We ran r2SCAN on CaLiAs (Pnma) and found that its enthalpy of formation is -1.2 eV/atom.

When CrB-type vanadium monoboride is calculated with r2SCAN, the enthalpy of formation is -0.9 eV/atom. In experiments on it, the formation enthalpy is -138.49 kJ/mol (298 K).

When CuNbF6 (P42/mcm) is calculated with r2SCAN+rVV10, the enthalpy of formation is -2.8 eV/atom.

When Ta$_4$N$_5$ (I4/m) is calculated with r2SCAN, the enthalpy of formation is -1.3 eV/atom.

We ran r2SCAN+rVV10 on HgTl$_2$SiTe$_4$ (I$\bar{4}$2m) and found that its enthalpy of formation is -0.3 eV/atom.

When CuFeO$_5$P (Pnma) is calculated with r2SCAN, the enthalpy of formation is -1.8 eV/atom.

We ran r2SCAN on Ni$_5$Si$_2$ (Cccm) and found that its enthalpy of formation is -0.4 eV/atom. As measured, Ni5Si2 (P321) has a formation enthalpy of -302 kJ/mol (298 K).

We ran HSE06+D3 on GaInS$_3$ (Cmc2$_1$) and found that its enthalpy of formation is -0.8 eV/atom.

When V$_2$PdO$_6$ (C2/c) is calculated with HSE06, the enthalpy of formation is -1.9 eV/atom.

We ran r2SCAN on MnFe4Ge3 (Pm) and found that its enthalpy of formation is 0.0 eV/atom.

When NiAs-type titanium monoantimonide (P6$_3$/mmc) is calculated with rev-vdW-DF2, the enthalpy of formation is -0.5 eV/atom. In experiments on it, the formation enthalpy is -140.6 kJ/mol (combustion calorimetry).

We ran r2SCAN+rVV10 on ZrSe2Cl2 (C2/m) and found that its enthalpy of formation is -1.6 eV/atom.